Calculated properties

With MACE-MPA-0 (machine-learned potential), we obtain for FeCo₃ [P6̄m2] an atomic volume of 11.3 Å^3/atom. Calculations on CrMoCN [P-6m2] (at 2 GPa) with PET-MAD-S 1.6 (machine-learned potential) yield an atomic volume of 9.2 Å^3/atom.